{"formula": "cubic CsK2Bi", "sg": "Fm-3m", "xc": "HSEsol", "volume [Å3/atom]": 41}